We ran PET-OMAD-S+D3(BJ) (machine-learned potential) on AlGaTe₅ in P1, #1 and found that its energy of mixing from Al2Te5 and Ga2Te5 in the C2/m structure is 1.484 meV/atom.